{"formula": "reaction HfCl3(NSi2H6)(g) + e⁻ → HfCl3⁺(g) + NSi2H6(g) + 2e⁻", "xc": "B2GP-PLYP-D3(BJ)//ωB97X-D3(BJ)", "remark": "not checked against measurements", "thermochemical reaction threshold ΔE(0 K) [eV]": 12.99}